DFT results

formula & space group & theory & density [g/cm³] & energy above competing phases [meV/atom] & cohesive energy [eV/atom] & states at Fermi level [per eV per atom] \\
\hline
Ta5Ga2As & Fmmm & r2SCAN+rVV10 & 14.21 & 12 & 6.71 & 0.56 \\